Calculated properties

KPN2 (I-42d, No. 122), (110) facet; DD-RSH-CAM, as a correction to r2SCAN+rVV10; IP (DD-RSH-CAM) 5.49 eV; electron affinity χ calculated with DD-RSH-CAM -0.94 eV
langasite-type La3Ga5ZrO14; an estimate of Ce³⁺'s light (r2SCAN+U ΔSCF and a learned potential's force constants); Ce(III) luminescence Stokes shift (est.) 0.34 eV; estimated bandwidth of each component of the Ce³⁺ emission doublet at 300 K 233 meV